Calculations on interstitial H near the interface of HfO2/SiO2 on Si(001) (within the amorphous SiO2 layer, 1.4 Å from its boundary with the upper (001) face of Si (interface 1), q = +1: bound to 2 Si, q = -1: bound to 1 Si) with HSE06 (remark: one site in one model; its rebonding leaves an atom further out short of a bond; its depth differs with its charge; this method missed its lab check; includes rebonding) yield a vertical level above valence band of Si (charge 0 to +1) of 0.14 eV, a relaxation energy after the vertical transition (charge 0 to +1) of 0.45 eV and a mass-weighted displacement ΔQ between the charge states (+1/0) of 9.2 amu^½ Å. With HSE06, we obtain for H_i close to the Si(001)–SiO2 boundary (depth 0.5 Å in Si (interface 1), bonded to 2 Si in charge state +1 and to 1 Si in charge state -1) (remark: one site in one model; its depth differs with its charge; this method missed its lab check; includes rebonding) a vertical level above valence band of Si (charge 0 to -1) of 1.28 eV, a relaxation energy after the vertical transition (charge 0 to -1) of 0.44 eV and a mass-weighted displacement ΔQ between the charge states (0/-1) of 7.1 amu^½ Å.